Calculated properties

When Ga₂ZnLa in Cmcm is calculated with DFT (r2SCAN), the permittivity at 633 nm (ε1) is -2.1 and the permittivity at 633 nm (ε2) is 30.
When Al₂La₂Ca in Cmmm is calculated with DFT (r2SCAN), the field gradient Vzz (Ca) is -3.22 ×10²¹ V/m², the field gradient's asymmetry (Ca) is 0.03, the quadrupole coupling size (Ca) is 3.18 MHz, the highest NQR line (Ca) is 0.681 MHz, the field gradient Vzz (La) is 6.57 ×10²¹ V/m² and the field gradient's asymmetry (La) is 0.12.
When Sr2CeNpN4 in P2/m is calculated with r2SCAN shifted to the HSE06 gap, the calculated onset above band gap is 0.03 eV, the onset of direct absorption at 10 per μm is 1.43 eV, the direct absorption at 589 nm is 12 per μm and the efficiency of an ideal solar cell 0.5 μm thick by direct absorption is 29.7 %.
We ran DFT (r2SCAN) on Ga₄Cu₂YCa in Amm2 and found that its elastic constant (C44) is 44.5 GPa, its elastic constant (C55) is 46.6 GPa and its elastic constant (C66) is 80.7 GPa.
When Pd₂TlSe₃ in P3̄m1 is calculated with DFT (r2SCAN), the elastic constant (C11) is 83.6 GPa, the elastic constant (C12) is 29.7 GPa, the elastic constant (C13) is 20.1 GPa, the elastic constant (C33) is 25.7 GPa, the elastic constant (C44) is 11.8 GPa and the elastic constant (C14) is 6.4 GPa.
We ran r2SCAN shifted to the HSE06 gap on K2PuO4 in I4/mmm and found that its refractive index at long wavelengths is 1.91, its electronic permittivity is 3.64, its refractive index at 589 nm is 1.97, its birefringence at long wavelengths is 0.003, its birefringence at 589 nm is 0.028 and its onset of direct absorption at 1 per μm is 3.90 eV.
When Ta2V3Al in R-3m is calculated with DFT (r2SCAN), the shear modulus is 77.4 GPa, the Young's modulus is 205 GPa, the Poisson ratio is 0.32, the density is 9.96 g/cm³, the hydrostatic bulk modulus is 192 GPa and the universal anisotropy index is 0.43.
We ran r2SCAN+rVV10 on C₁₁H₉F₂N₅OS in P1̄ and found that its mean Bader charge (C) is 0.44 e, its mean Bader charge (H) is 0.23 e, its mean Bader charge (O) is -1.21 e, its mean Bader charge (N) is -0.88 e, its mean Bader charge (S) is 0.04 e and its mean Bader charge (F) is -0.69 e.
When NiYB₄ in Pbam is calculated with DFT (r2SCAN), the resistivity times mean free path along worst axis is 35.6 ×10⁻¹⁶ Ω m².
When PtIrLaSi₂ in P4/nmm is calculated with DFT (r2SCAN), the formation energy is -1.19 eV/atom.
We ran DFT (r2SCAN) on Al₃Mn₂V in P4mm and found that its magnetisation is 0.33 T and its spin polarisation at Fermi level is 11 %.
When aragonite CaCO3 in Pnma is calculated with DFT (r2SCAN), the energy above hull is 0.0 meV/atom, the cohesive energy is 6.08 eV/atom and the density is 2.97 g/cm³. Measurements on CaCO3 (Pnma) find a density of 2.95 g/cm³ (aragonite). Measurements on CaCO3 (R-3c) find a cohesive energy of 2850 kJ/mol (standard enthalpy of atomization).
When VAl₃Mg₂S₈ in R3̄m is calculated with DFT (r2SCAN), the elastic constant (C11) is 149 GPa, the elastic constant (C12) is 60.0 GPa, the elastic constant (C13) is 50.6 GPa, the elastic constant (C33) is 161 GPa, the elastic constant (C44) is 28.2 GPa and the elastic constant (C14) is 15.8 GPa.
We ran DFT (r2SCAN) on Mn2Pd8As in P4/mmm and found that its states at the Fermi level is 0.31 per eV per atom.
When PaTl₂KS₄ in P2/m is calculated with r2SCAN+rVV10, the hole mass (at 7° from c) is 0.41 m_e, the hole mass (along b) is 0.90 m_e and the hole mass (at 7° from the normal to the bc plane) is 3.3 m_e.
When PtO₅P in C2/c is calculated with DFT (r2SCAN) (remark: metallic, and in good metals electrons carry most of the heat), the bulk over shear modulus is 1.62, the longitudinal sound speed is 5.38 km/s, the transverse sound speed is 3.13 km/s, the mean sound speed is 3.48 km/s, the Debye temperature is 459 K and the minimum lattice thermal conductivity is 1.3 W/(m K).
We ran r2SCAN+rVV10 on OsTlHCl₆ in Cm and found that its hole mass (at 6° from [101]) is 3.3 m_e, its hole mass (at 27° from c) is 3.5 m_e and its hole mass (along b) is 11 m_e.
We ran r2SCAN+SOC on U₂RaO₇ in I4₁/amd and found that its valence spin splitting is 0.00 meV, its valence spin splitting coefficient α is 0.00 eV Å, its conduction spin splitting is 0.00 meV and its conduction spin splitting coefficient α is 0.00 eV Å.
When Sc8CP3S3 in R-3m is calculated with DFT (r2SCAN), the interband ε2 (0.5 eV) is 29, the interband ε2 (0.75 eV) is 11, the interband ε2 (1 eV) is 7.6, the interband ε2 (1.25 eV) is 7.1, the interband ε2 (1.5 eV) is 5.7 and the interband ε2 (2 eV) is 3.6.
When Sc₂UCa₃As₆ in C2/m is calculated with hybrid DFT (HSE06), the calculated least direct gap is 1.48 eV, the calculated band gap with spin-orbit coupling is 0.98 eV and the calculated least direct gap with spin-orbit coupling is 1.40 eV.
We ran r2SCAN+rVV10 on PaTlRb₂Br₈ in P2/m and found that its mean Bader charge (Rb) is 0.86 e, its mean Bader charge (Tl) is 0.72 e, its mean Bader charge (Pa) is 2.43 e and its mean Bader charge (Br) is -0.61 e.
When CrTiO₄H in Pmc2₁ is calculated with r2SCAN+U, the energy above hull is 15 meV/atom and the density is 4.04 g/cm³.
We ran r2SCAN+U on UCrYO₆ in P3̄1c and found that its mean Bader basin volume (Y) is 12.9 Å³, its mean Bader basin volume (Cr) is 7.7 Å³, its mean Bader basin volume (U) is 14.2 Å³ and its mean Bader basin volume (O) is 14.0 Å³.
When PtRu₄Zr₅ in P4/mmm is calculated with DFT (r2SCAN), the wavelength (dip in reflectance) is 460 nm and the reflectance (dip in reflectance) is 44 %.
When ZnPtBa₂ in Amm2 is calculated with DFT (r2SCAN), the field gradient Vzz (Zn) is 5.97 ×10²¹ V/m², the field gradient's asymmetry (Zn) is 0.77, the quadrupole coupling size (Zn) is 17.6 MHz and the highest NQR line (Zn) is 4.84 MHz.
We ran r2SCAN+rVV10 shifted to the HSE06 gap on C14H11Br2N3O2 in P-1 and found that its onset of direct absorption at 1 per μm is 3.53 eV, its calculated onset above band gap is 0.02 eV, its onset of direct absorption at 10 per μm is 3.53 eV, its direct absorption at 589 nm is 0.00 per μm and its efficiency of an ideal solar cell 0.5 μm thick by direct absorption is 1.1 %.
When Sc4TiIn5 in P4/mmm is calculated with DFT (r2SCAN), the bulk modulus is 76 GPa.
When KSr2TaO5 in Immm is calculated with DFT (r2SCAN), the nearest neighbours (Ta–O) is 2.00 Å, the nearest neighbours (Sr–O) is 2.45 Å and the nearest neighbours (K–O) is 3.03 Å.
When Nb₁₀C₇ in C2/m is calculated with DFT (r2SCAN), the colour CIELAB (L*) is 78, the colour CIELAB (a*) is -1, the colour CIELAB (b*) is 1 and the colour CIELAB (C*) is 1.
When SnVTa in I4mm is calculated with DFT (r2SCAN), the formation energy is -0.03 eV/atom.
When Ru₅La₂B₄ in Fmmm is calculated with DFT (r2SCAN), the nearest neighbours (Ru–B) is 2.13 Å and the nearest neighbours (La–Ru) is 3.09 Å.
When MgLaN₃ in P1̄ is calculated with DFT (r2SCAN), the interband ε2 (0.5 eV) is 23, the interband ε2 (0.75 eV) is 16, the interband ε2 (1 eV) is 9.2, the interband ε2 (1.25 eV) is 4.1, the interband ε2 (1.5 eV) is 2.7 and the interband ε2 (2 eV) is 1.4.